Within DFT-LDA, WAsBr [P63mc] is found to have a reciprocal of the direction-averaged inverse hole effective mass of 1.194 m0.
Within PBEsol+SOC, InGaAlAs3 [#44] is found to have a reciprocal of the direction-averaged inverse hole effective mass of 0.068 m0.
AlGaAs2 [#8] was studied in WC, where its reciprocal of the direction-averaged inverse hole effective mass equals 0.152 m0.
Sn3S2Se4 [#12] was studied in GGA-PBE (remark: doubtful), where its reciprocal of the direction-averaged inverse hole effective mass equals 2.306 m0.
Within DFT-LDA, YCl3 [C2/m] is found to have a reciprocal of the direction-averaged inverse hole effective mass of 1.374 m0.
Within PBE+D3(BJ), a 2D sheet of Sn2S3Se [#12] (1 layer) is found to have a reciprocal of the direction-averaged inverse hole effective mass of 0.406 m0.
BiSb3Se2Te4 [Pm] was studied in GGA-PBE (remark: doubtful), where its reciprocal of the direction-averaged inverse hole effective mass equals 0.689 m0.
Within GLLB-SC, a 2D sheet of WMoS2Se2 [#6] (2 layers) is found to have a reciprocal of the direction-averaged inverse hole effective mass of 1.191 m0.